Computed values

[DFT-PBE] CuAl2-type In₂Ag, (101) facet, 4.4 Å thick film: E_surf = 0.51 J m-2
[PBEsol+D3(BJ)] tetragonal Ga₂InSb₃ (I-4m2), (100) facet, 8.9 Å thick film (remark: doubtful: it includes the strain energy of another functional's geometry): E_surf = 0.75 J m-2
[PET-OMAD-S (machine-learned potential)] chalcopyrite silver aluminium diselenide, (110) facet, 10.4 Å thick film: E_surf = 0.37 J m-2
[MACE-MPA-0 (machine-learned potential)] orthorhombic WNb₃Si₈ (Immm), (010) facet, 8.1 Å thick film: E_surf = 1.97 J m-2
[MACE-MPA-0 (machine-learned potential)] NiAs-type titanium monosulphide, (10-10) facet, 5.5 Å thick film: E_surf = 0.86 J m-2
[DFT-r2SCAN] B1 scandium monosulphide, (110) facet, 10.9 Å thick film (remark: doubtful: it includes the strain energy of another functional's geometry): E_surf = 1.04 J m-2
[EAM (force field)] L10 PtPd, (101) facet, 11.4 Å thick film: E_surf = 1.90 J m-2
[PET-OMat-S (machine-learned potential)] rhombohedral ZnCd₃S₂Se₂ (R3m), (11-20) facet, 6.2 Å thick film: E_surf = 0.28 J m-2